{"formula": "GeTe", "sg": "P2₁2₁2₁, orthorhombic", "case": "isolated sheet, 2 ML", "xc": "rev-vdW-DF2", "mean distance to the closest neighbouring atom [Å]": 2.653, "z_max − z_min of the atomic positions [Å]": 9.461, "average spacing between neighboring layers [Å]": 5.893}
{"formula": "Pb2RuBiO6", "case": "(001) film, about 8 Å thick (on the ordered crystal's own axes), with Sn for the outermost Pb", "xc": "PBEsol", "mean distance to the closest neighbouring atom [Å]": 2.028, "z_max − z_min of the atomic positions [Å]": 7.391, "shortest interatomic distance between a substituted site and the remainder of the film [Å]": 2.134}
{"formula": "Zr₅Ga₃(1 0 1)", "sg": "I4/mcm, tetragonal", "case": "9.5 Å thick layer", "xc": "r2SCAN", "mean distance to the closest neighbouring atom [Å]": 2.794, "slab thickness d between the centres of the outermost atoms [Å]": 8.253, "shortest nearest-neighbor distance [Å]": 2.701}
{"formula": "Ba₂SiO₂S₂(0 1 0)", "sg": "P2₁/m, monoclinic", "case": "12.1 Å thick layer", "xc": "HSE06", "mean distance to the closest neighbouring atom [Å]": 2.040, "slab thickness d between the centres of the outermost atoms [Å]": 10.81, "shortest nearest-neighbor distance [Å]": 1.615}